Calculated properties

Within r²SCAN+rVV10, the etch step (*O)2(*SiH)SiH + F2(g) → (*O)2SiHF + *SiHF (F2 breaking the Si-Si dimer bond; O inserted in two of its back bonds) on dimer-reconstructed Si(100)-(2×1) surface with each dimer atom capped by one H (A = 1.18 nm² per surface cell) is found to have a length of the new Si-F bond in the product (shorter of two) of 1.57 Å and a length of the new Si-F bond in the product (longer of two) of 1.61 Å.
The etch step (*O)2Si(OH)2 + HF(g) + HF(g) → (*O)SiF(OH)2 + *OH + HF(g) (HF breaking the Si-O back bond, with a second HF as the proton's relay) on α-quartz SiO2(0001) with 9.7 geminal silanols per nm² (1.44 nm² cell) was studied in r²SCAN+rVV10, where its length of the Si–F bond formed in the reaction, in the product geometry equals 1.58 Å and its length of the O–H bond formed in the reaction, in the product geometry equals 0.96 Å.